DFT results

r2SCAN run on Co1 Ga1 Pt1 Ti1 [#119], (100) slab, 5.8 Å thick film finished: DOS within ~0.2 eV of E_F = 0.890 states/eV per atom
N12 run on PdCuSn4 [Fmmm], neutral Cu-on-Sn antisite, 24-atom cell, from the pure elements (remark: doubtful: it includes the strain energy of another functional's geometry) finished: ΔE_f = 0.7 eV
HSE06 run on C2 Hf2 N3 Zr3 [#139], (110) slab, 6.9 Å thick film finished: work function = 2.6 eV
PBEsol run on Fe1 Mn7 [#225], neutral iron on the manganese site (next to 12 Mn), 32-atom supercell, Fe-rich conditions finished: ΔE_f = 0.0 eV
HSE06 run on Cd3Zn2Se3TeS [Cm] finished: calculated density = 5.351 g cm⁻³, avg. NN distance r_NN = 2.527 Å, lattice parameter a = 22.27 Å, lattice parameter b = 4.215 Å, c lattice constant = 5.931 Å, conventional unit cell angle β = 105.4 deg
GW (G0W0@r2SCAN) run on S1 Se5 Zr3 [#8] finished: calculated band-gap energy = 1.2 eV
WC run on Bi1 In1 O4 [#65], (010) slab, 10.6 Å thick film (remark: doubtful: it includes the strain energy of another functional's geometry) finished: surface formation energy = 0.5 J m⁻²
r2SCAN run on At1 Ba2 F1 O1 [#12], neutral barium monovacancy (3-fold site), supercell size: 30 atoms finished: calculated largest eigenvalue gap in the neighborhood of the Fermi level = 3.588 eV, calculated E_LUMO − E_HOMO = 0.000 eV